First-principles data

gaseous SiCl3(NEtMe), name: trichloro(ethylmethylamino)silane; binary-encounter-Bethe (BEB) theory on Hartree-Fock orbitals with an ωB97M-V threshold (remark: this method missed its lab check); total electron-impact ionization cross section at the peak 21.2 Å²
gaseous AsF3, name: arsenic trifluoride; binary-encounter-Bethe (BEB) theory on Hartree-Fock orbitals with an ωB97M-V threshold (remark: this method missed its lab check); total electron-impact ionization cross section at the peak 5.48 Å²
gaseous SrCl, name: strontium monochloride; binary-encounter-Bethe (BEB) theory on Hartree-Fock orbitals with an ωB97M-V threshold (remark: this method missed its lab check); total electron-impact ionization cross section at the peak 9.07 Å²
gaseous BBr3(OMe2), name: tribromo(dimethyl ether)boron; binary-encounter-Bethe (BEB) theory on Hartree-Fock orbitals with an ωB97M-V threshold (remark: this method missed its lab check); total electron-impact ionization cross section at the peak 20.5 Å²
gaseous InBr3(SMe2), name: tribromo(dimethyl sulfide)indium; binary-encounter-Bethe (BEB) theory on G0W0 levels//ωB97X-D3(BJ) (remark: this method missed its lab check); total electron-impact ionization cross section at the peak 26.7 Å²
gaseous Mg(NH2)(OiPr), name: amido(isopropoxo)magnesium; binary-encounter-Bethe (BEB) theory on Hartree-Fock orbitals with an ωB97M-V threshold (remark: this method missed its lab check); total electron-impact ionization cross section at the peak 14.9 Å²
gaseous AsH2I, name: iodoarsine; binary-encounter-Bethe (BEB) theory on Hartree-Fock orbitals with an ωB97M-V threshold (remark: this method missed its lab check); total electron-impact ionization cross section at the peak 10.2 Å²
gaseous BH2(OMe), name: methoxyborane; binary-encounter-Bethe (BEB) theory on Hartree-Fock orbitals with an ωB97M-V threshold (remark: this method missed its lab check); total electron-impact ionization cross section at the peak 6.60 Å²
gaseous RhI2, name: rhodium diiodide; binary-encounter-Bethe (BEB) theory on G0W0 levels//ωB97X-D3(BJ) (remark: not checked against measurements; a ground state's spin is unsure); total electron-impact ionization cross section at the peak 16.9 Å²; electron energy at the ionization cross section maximum 58 eV
gaseous ZnHBr, name: bromohydridozinc; binary-encounter-Bethe (BEB) theory on Hartree-Fock orbitals with an ωB97M-V threshold (remark: this method missed its lab check); total electron-impact ionization cross section at the peak 7.46 Å²
gaseous SiF(OSiH3), name: fluoro(siloxo)silicon; binary-encounter-Bethe (BEB) theory on G0W0 levels//ωB97X-D3(BJ) (remark: this method missed its lab check); total electron-impact ionization cross section at the peak 9.49 Å²
gaseous GeMe(OH)2, name: dihydroxo(methyl)germanium; binary-encounter-Bethe (BEB) theory on G0W0 levels//ωB97X-D3(BJ) (remark: this method missed its lab check); total electron-impact ionization cross section at the peak 10.6 Å²
gaseous VCpF, name: (cyclopentadienyl)fluorovanadium; binary-encounter-Bethe (BEB) theory on G0W0 levels//ωB97X-D3(BJ) (remark: not checked against measurements); total electron-impact ionization cross section at the peak 16.7 Å²; electron energy at the ionization cross section maximum 80 eV
gaseous dmbd, name: 2,3-dimethyl-1,3-butadiene; binary-encounter-Bethe (BEB) theory on G0W0 levels//ωB97X-D3(BJ) (remark: this method missed its lab check); total electron-impact ionization cross section at the peak 16.2 Å²
gaseous Ru(dmbd), name: (2,3-dimethylbutadiene)ruthenium; binary-encounter-Bethe (BEB) theory on G0W0 levels//ωB97X-D3(BJ) (remark: not checked against measurements); total electron-impact ionization cross section at the peak 26.6 Å²; electron energy at the ionization cross section maximum 68 eV
gaseous MoFCl, name: chlorofluoromolybdenum; binary-encounter-Bethe (BEB) theory on G0W0 levels//ωB97X-D3(BJ) (remark: not checked against measurements); total electron-impact ionization cross section at the peak 10.1 Å²; electron energy at the ionization cross section maximum 76 eV
gaseous MgCl(NHtBu), name: (tert-butylamido)chloromagnesium; binary-encounter-Bethe (BEB) theory on G0W0 levels//ωB97X-D3(BJ) (remark: this method missed its lab check); total electron-impact ionization cross section at the peak 20.4 Å²
gaseous W(C6H6)(CO)2, name: (benzene)dicarbonyltungsten; binary-encounter-Bethe (BEB) theory on G0W0 levels//ωB97X-D3(BJ) (remark: not checked against measurements); total electron-impact ionization cross section at the peak 27.9 Å²; electron energy at the ionization cross section maximum 72 eV
gaseous GaCl3(PH3), name: trichloro(phosphine)gallium; binary-encounter-Bethe (BEB) theory on Hartree-Fock orbitals with an ωB97M-V threshold (remark: this method missed its lab check); total electron-impact ionization cross section at the peak 16.1 Å²
gaseous Y(allyl)3, name: tris(allyl)yttrium; binary-encounter-Bethe (BEB) theory on G0W0 levels//ωB97X-D3(BJ) (remark: not checked against measurements); total electron-impact ionization cross section at the peak 30.4 Å²; electron energy at the ionization cross section maximum 68 eV
gaseous Ir(acac)(CO)2, name: (acetylacetonato)dicarbonyliridium; binary-encounter-Bethe (BEB) theory on G0W0 levels//ωB97X-D3(BJ) (remark: not checked against measurements); total electron-impact ionization cross section at the peak 28.4 Å²; electron energy at the ionization cross section maximum 81 eV
gaseous SiMe2I2, name: diiododimethylsilane; binary-encounter-Bethe (BEB) theory on Hartree-Fock orbitals with an ωB97M-V threshold (remark: this method missed its lab check); total electron-impact ionization cross section at the peak 18.9 Å²
gaseous MgEt(NH2), name: amido(ethyl)magnesium; binary-encounter-Bethe (BEB) theory on Hartree-Fock orbitals with an ωB97M-V threshold (remark: this method missed its lab check); total electron-impact ionization cross section at the peak 11.6 Å²
gaseous Ru(CO)4(PF3), name: tetracarbonyl(trifluorophosphine)ruthenium; binary-encounter-Bethe (BEB) theory on G0W0 levels//ωB97X-D3(BJ) (remark: not checked against measurements); total electron-impact ionization cross section at the peak 23.0 Å²; electron energy at the ionization cross section maximum 95 eV
gaseous IrCl(CO)3, name: tricarbonylchloroiridium; binary-encounter-Bethe (BEB) theory on G0W0 levels//ωB97X-D3(BJ) (remark: not checked against measurements); total electron-impact ionization cross section at the peak 18.6 Å²; electron energy at the ionization cross section maximum 80 eV
gaseous TaOF3, name: trifluorooxotantalum; binary-encounter-Bethe (BEB) theory on G0W0 levels//ωB97X-D3(BJ) (remark: not checked against measurements); total electron-impact ionization cross section at the peak 8.75 Å²; electron energy at the ionization cross section maximum 109 eV
gaseous AlH2(SMe), name: dihydrido(methanethiolato)aluminium; binary-encounter-Bethe (BEB) theory on G0W0 levels//ωB97X-D3(BJ) (remark: this method missed its lab check); total electron-impact ionization cross section at the peak 11.3 Å²
gaseous SeI4, name: selenium tetraiodide; binary-encounter-Bethe (BEB) theory on Hartree-Fock orbitals with an ωB97M-V threshold (remark: this method missed its lab check); total electron-impact ionization cross section at the peak 24.9 Å²
gaseous AlS, name: aluminium monosulfide; binary-encounter-Bethe (BEB) theory on Hartree-Fock orbitals with an ωB97M-V threshold (remark: this method missed its lab check); total electron-impact ionization cross section at the peak 8.30 Å²
gaseous In(allyl)2, name: bis(allyl)indium; binary-encounter-Bethe (BEB) theory on G0W0 levels//ωB97X-D3(BJ) (remark: this method missed its lab check); total electron-impact ionization cross section at the peak 21.8 Å²
gaseous Ni(allyl), name: (allyl)nickel; binary-encounter-Bethe (BEB) theory on G0W0 levels//ωB97X-D3(BJ) (remark: not checked against measurements); total electron-impact ionization cross section at the peak 13.4 Å²; electron energy at the ionization cross section maximum 82 eV
gaseous BMe(OMe)2, name: dimethoxy(methyl)borane; binary-encounter-Bethe (BEB) theory on G0W0 levels//ωB97X-D3(BJ) (remark: this method missed its lab check); total electron-impact ionization cross section at the peak 14.3 Å²